Simulation summary

DFT (r2SCAN) run on Pt7AlSn2 (space group I4/mmm) finished: EFG tensor eigenvalue Vzz for Al = -0.66 ×10²¹ V/m², asymmetry parameter of the electric field gradient at Al = 0.00, absolute value of eQV_zz/h at the aluminum nucleus = 2.34 MHz, frequency of the uppermost Al NQR line = 0.701 MHz, EFG tensor eigenvalue Vzz for Sn = -8.76 ×10²¹ V/m², asymmetry parameter of the electric field gradient at Sn = 0.00
DFT (r2SCAN) run on RuSrF₆ (space group R3̄m, rhombohedral) finished: EFG tensor eigenvalue Vzz for Sr = 3.54 ×10²¹ V/m², asymmetry parameter of the electric field gradient at Sr = 0.56, absolute value of eQV_zz/h at the strontium nucleus = 26.1 MHz, frequency of the uppermost Sr NQR line = 4.24 MHz, EFG tensor eigenvalue Vzz for Ru = 25.0 ×10²¹ V/m², asymmetry parameter of the electric field gradient at Ru = 0.33